Computed values

crystal, method, remark, defect segregation energy with respect to bulk Al3Sc (negative = bound) [eV]
diffusion of the pair of substitutional Cl and a vacancy on Sc sites along the Σ5 (210)[001] symmetric tilt grain boundary in L12 Al3Sc, RPBE, not checked against measurements, -1.53